DFT results

Task: estimate the r²SCAN result for a titanium-for-gallium substitution in wurtzite GaN in P6₃mc, No. 186 (M_tot = 0 μ_B at q = +1, M_tot = 1 μ_B at q = 0) (remark: one charge would lose its carrier to a band; from an extrapolated curve; such barriers missed their lab check, and real ones can be far lower).
Answer: activation barrier for capture of an electron at charge +1, Marcus model 0.33 eV and Marcus hole-capture barrier, q = 0 2.03 eV

Q: What does DD-r2SCAN give for copper in an interstitial position in monoclinic HfO₂ (M_tot = 1 μ_B at q = +2, M_tot = 0 μ_B at q = +1) (remark: one vibration describes it poorly; other motions may carry the capture; the host also self-traps holes; such barriers missed their lab check, and real ones can be far lower)?
A: The Marcus hole-capture barrier, q = +1 is 0.24 eV.

Q: What does HSE give for the germanium–vacancy pair in diamond cubic Si (total magnetic moment 0 μB for q = 0 and 1 μB for q = -1, metastable configuration at q = -1) (remark: the spin is unsure; such barriers missed their lab check, and real ones can be far lower)?
A: The activation barrier for capture of an electron at charge 0, Marcus model is 0.05 eV and the Marcus hole-capture barrier, q = -1 is 0.39 eV.

Q: What does HSE give for a chlorine-for-carbon substitution in 4H-SiC in P6₃mc, No. 186 (h configuration on the C sublattice, M(q = +3) = 0 μ_B, M(q = +2) = 1 μ_B, with the q = +3 state metastable) (remark: other motions may carry the capture; the carrier moves to other atoms on the way, and a lower barrier may exist; such barriers missed their lab check, and real ones can be far lower)?
A: The activation barrier for capture of an electron at charge +3, Marcus model is 0.41 eV.

Task: estimate the r²SCAN result for a nitrogen-for-oxygen substitution in beta-Ga₂O₃ (3-fold Ga-coordinated O site, mean distance 1.91 Å, total magnetic moment 0 μB for q = +3 and 1 μB for q = +2, metastable configuration for q = +3) (remark: one charge is never the lowest (negative U); a lower electronic state was found; one charge would lose its carrier to a band; the host also self-traps holes; from an extrapolated curve; such barriers missed their lab check, and real ones can be far lower).
Answer: Marcus hole-capture barrier, q = +2 0.43 eV

Q: What does HISS give for a rhenium-for-silicon substitution in α-quartz SiO₂ in P3₂21, No. 154 (total magnetic moment 4 μB for q = -1 and 3 μB for q = -2, metastable configuration at q = -1) (remark: the carrier changes its orbital on the way; one vibration describes it poorly; such barriers missed their lab check, and real ones can be far lower)?
A: The activation barrier for capture of an electron at charge -1, Marcus model is 0.11 eV and the Marcus hole-capture barrier, q = -2 is 1.36 eV.